DFT results

trigonal LiRbGeF6 (P312), under biaxial strain of +3% in the (11-20) plane
functional: HSE06
strain normal to the (11-20) plane: -2.106 %

CaZrSeO6 (P312), -0.8% biaxial strain in the (11-20) plane
functional: HSE06
strain normal to the (11-20) plane: 0.576 %

trigonal La2Cs2TeSe3 (P3m1), under biaxial strain of +2% in the (11-20) plane
functional: HSE06
strain normal to the (11-20) plane: -1.251 %

rhombohedral Ni3Co6NbTi2 (R3m), under biaxial strain of -0.5% in the (11-20) plane
functional: r²SCAN
strain normal to the (11-20) plane: 0.392 %

Mo2AlN (P63/mmc), -1% biaxial strain in the (11-20) plane
functional: r²SCAN
strain normal to the (11-20) plane: 1.471 %

rhombohedral Zn2Hg2S3Te (R3m), under biaxial strain of -1% in the (11-20) plane
functional: r²SCAN
strain normal to the (11-20) plane: 1.130 %

hexagonal NiMn4C2As (P-6m2), under biaxial strain of +0.8% in the (11-20) plane
functional: PBEsol
strain normal to the (11-20) plane: -0.694 %

rhombohedral Al2Ga3P4Sb (R3m), under biaxial strain of -2.25% in the (11-20) plane
functional: r²SCAN
strain normal to the (11-20) plane: 1.413 %

Sc4SeTe2 (R-3m), +0.5% biaxial strain in the (11-20) plane
functional: PBEsol
strain normal to the (11-20) plane: -0.377 %

trigonal barium disilicide (P-3m1), under biaxial strain of -1.5% in the (11-20) plane
functional: r²SCAN
strain normal to the (11-20) plane: 0.777 %

trigonal In2Pd2AgNi (P3m1), under biaxial strain of -2% in the (11-20) plane
functional: r²SCAN
strain normal to the (11-20) plane: 1.881 %

LN-type zinc metastannate, under biaxial strain of +0.75% in the (11-20) plane
functional: HSE06
strain normal to the (11-20) plane: -0.622 %

rhombohedral AlGa4In2Sb7 (R3m), under biaxial strain of +1.5% in the (11-20) plane
functional: r²SCAN
strain normal to the (11-20) plane: -0.815 %

h-zirconium ruthenium phosphide (P-62m), under biaxial strain of +1% in the (11-20) plane
functional: r²SCAN
strain normal to the (11-20) plane: -0.852 %

trigonal Cd5BeTe6 (P3m1), under biaxial strain of -1.2% in the (11-20) plane
functional: r²SCAN
strain normal to the (11-20) plane: 1.331 %

hexagonal trititanium aluminide (P63/mmc), under biaxial strain of +0.5% in the (11-20) plane
functional: r²SCAN
strain normal to the (11-20) plane: -0.398 %

rhombohedral SnCr2NiO6 (R3), under biaxial strain of +0.75% in the (11-20) plane
functional: r²SCAN
strain normal to the (11-20) plane: -0.638 %

trigonal CV2 (P-3m1), under biaxial strain of +1% in the (11-20) plane
functional: r²SCAN
strain normal to the (11-20) plane: -0.528 %

trigonal diniobium carbide (P-3m1), under biaxial strain of +2% in the (11-20) plane
functional: r²SCAN
strain normal to the (11-20) plane: -1.212 %

hexagonal titanium aluminum carbide 312 (P63/mmc), under biaxial strain of -2% in the (11-20) plane
functional: r²SCAN
strain normal to the (11-20) plane: 0.885 %

trigonal ScYCs2Se4 (P-3m1), under biaxial strain of +2.4% in the (11-20) plane
functional: HSE06
strain normal to the (11-20) plane: -1.388 %

hexagonal Al3Co2W3 (P-62m), under biaxial strain of -1.2% in the (11-20) plane
functional: r²SCAN
strain normal to the (11-20) plane: 1.740 %

BaCd2P2 (P-3m1), +1.5% biaxial strain in the (11-20) plane
functional: r²SCAN
strain normal to the (11-20) plane: -0.836 %

hexagonal SrCsCO3F (P-6m2), under biaxial strain of -1% in the (11-20) plane
functional: HSE06
strain normal to the (11-20) plane: 0.775 %